Calculated properties

* 2D NbOBr₂ (monolayer, NbOI₂ prototype), at +2% strain along the halogen-bridged axis with the other axis held, uniform polarization reversal at fixed lattice, s is the path length over all atoms: r2SCAN+rVV10 (remark: not checked against measurements) energy relative to the start at s = 0.03 Å 1.6 meV per 8-atom cell, energy relative to the start at s = 0.08 Å 9.1 meV per 8-atom cell, energy relative to the start at s = 0.13 Å 15.0 meV per 8-atom cell, energy relative to the start at s = 0.18 Å 9.9 meV per 8-atom cell, energy relative to the start at s = 0.23 Å 5.9 meV per 8-atom cell